Calculated properties

Compound, System, Functional, Remark, Result
underdense amorphous InGaZnO4 of density 5.24 g/cm³, "O atom (bonded to 3 In at 2.03 to 2.09 Å), pristine structure from quench run 6", DFT (r2SCAN), such values missed their lab check; a learned potential made the glass, C_Q(¹⁷O) 5.70 MHz; electric-field-gradient (EFG) asymmetry η 0.45
In-Ga-O in the amorphous phase (In:Ga at. ratio 3:1), "O atom (bonded to 3 In and 1 Ga; 3.17 Å from the defect) at interstitial H (charge +1; as a hydroxyl; nearest metals In at 2.7 Å, In at 2.8 Å, In at 2.8 Å, In at 3.0 Å and In at 3.0 Å)", HSE06 on r²SCAN geometries, such values missed their lab check; a learned potential made the glass; includes a lasting rearrangement of the glass, C_Q(¹⁷O) 3.11 MHz